{"formula": "ZnLi2GeSe4", "sg": "Pc", "xc": "r²SCAN", "mean high-frequency relative permittivity": 5.359, "orientationally averaged refractive index in the long-wavelength limit": 2.315}
{"formula": "PbCsBr3", "sg": "I4/mcm", "xc": "DFT-LDA", "remark": "doubtful", "mean high-frequency relative permittivity": 4.607, "orientationally averaged refractive index in the long-wavelength limit": 2.146}